Calculations on an F atom (bonded to Al of the surface) of intact adsorbed ClF3 on amorphous Al<sub>2</sub>O<sub>3</sub> with a surface fluorine density of 7.2 nm⁻² (coverage 0.90 × 10¹⁴ cm⁻²) with r2SCAN on r2SCAN+rVV10 geometries (remark: one small patch, and a learned potential made the glass; the surface is metastable, as it has a lower form; partly dissociated, with a bond stretched by over 18%; a bond of the surface opens) yield an atoms-in-molecules (AIM) charge on F in the ground state of -0.71 e, a final-state Bader charge of F, including the core-hole charge of 0.00 e and a screening electrons gained by the adsorbate with the core hole (Bader count, which overstates charge transfer) of 0.17. With PBEsol ΔSCF on r2SCAN+rVV10 geometries, we obtain for a C atom (bonded to 3 H and Si; C-Si 1.87 Å) of intact adsorbed SiMe2(NMe2)2 on bare (10-10) face of AlN (coverage 1.08 × 10¹⁴ cm⁻²) (remark: not checked against measurements; at best metastable, as a reacted form is lower) a carbon 1s core-level shift (CLS) vs. the C atom with 3 H and one Si as nearest neighbours in the free SiMe2(NMe2)2 molecule of 1.13 eV. With ωB97M-V//ωB97X-D3(BJ), we obtain for the gas-phase dissociative electron attachment e⁻ + ZnCl(NEtMe) → ZnCl + NEtMe⁻ (remark: not checked against measurements) a thermochemical onset at 0 K of 2.31 eV. With HSE06 on r2SCAN geometries, we obtain for an O atom (neighbours Ga at 1.88 Å (which has 4 O), In at 2.04 Å (4 O), In at 2.19 Å (4 O); 3.09 Å from the defect) at an O vacancy (charge +2; the missing O was bonded to 1 In, 1 Ga and 1 Zn; nearest metals In at 2.4 Å, Zn at 2.5 Å, Ga at 3.0 Å, Ga at 3.4 Å and Zn at 3.8 Å) in low-density amorphous InGaZnO<sub>4</sub> (4.75 g/cm³) (remark: such values missed their lab check; a learned potential made the glass; includes a lasting rearrangement of the glass) an electric quadrupole coupling constant C_Q of the O-17 nucleus of 4.88 MHz and an EFG asymmetry parameter η of 0.80.